Calculated properties

Within SOGGA, CdIrAl2 [Cmcm] is found to have a density of states within about 0.4 eV of the Fermi level of 0.328 states/eV per atom.

Within DFT-LDA, the (010) surface of AgSn5 [Cmmm] (14.7 Å film) (remark: doubtful: it includes the strain energy of another functional's geometry) is found to have a surface energy of 0.55 J/m2.